r²SCAN run on InSb (F-43m) with B on 3.12% of the In sites (4.5×10²⁰ cm⁻³), periodic array of neutral dopants, at the undoped r2SCAN+rVV10 lattice, site symmetry -43m (remark: not checked against measurements) finished: average bond length around B = 2.385 Å, displacement of the B atom from its ideal lattice site = 0.00 Å, mean bond distance between the atom to be replaced and its first neighbours in the perfect host crystal = 2.824 Å